CoNi5O8 (F-43m) | PBEsol (remark: doubtful) | density of states within about 0.4 eV of the Fermi level: 0.472 states/eV per atom | spin polarisation near the Fermi level: -77.11 % | largest spin moment on one atom: 2.234 μB
Cr2MoMnO8 (Cm, no. 8) | PBEsol | density of states within about 0.4 eV of the Fermi level: 0.456 states/eV per atom | spin polarisation near the Fermi level: -0.55 % | largest spin moment on one atom: 2.383 μB
MgCu5S3Te3 (P3m1, no. 156) | HSE06 | density of states within about 0.4 eV of the Fermi level: 0.508 states/eV per atom
Ni4CrSe8 (F-43m, no. 216) | HSE06 (remark: not the ground state) | density of states within about 0.4 eV of the Fermi level: 0.321 states/eV per atom | spin polarisation near the Fermi level: 99.80 % | largest spin moment on one atom: 3.488 μB